Calculations on the reaction SiF4(g) → SiF3* + F* (dissociative adsorption) at the two atoms of one dimer (bare Si and bare Si) on otherwise H-covered Si(001)-2×1 (2.36 nm² cell) with r2SCAN+rVV10 (remark: this method missed its lab check on barriers) yield an energy barrier relative to the adsorbed reactants of 0.31 eV, a barrier height measured from the separated reactants of 0.03 eV, a reverse barrier of 2.03 eV and an overall energy barrier (largest rise from any state to a subsequent one) of 0.31 eV.
With PBE0-D3(BJ) on r2SCAN+rVV10 geometries, we obtain for the reaction Hf-O + H2O → Hf-OH + H-O of one molecule with one Hf-O bond in amorphous-phase HfSiO4 (bond with min. ETS among those tested) (remark: barely checked against measurements; a learned potential made the glass; probably about 0.2 eV too low, to judge by coupled cluster on molecules; the search is unsure in glasses with a metal; the molecule may have easier ways to react; the attacked bond doesn't fully break) an Ea (from the molecule's lowest state next to the bond) of 0.48 eV.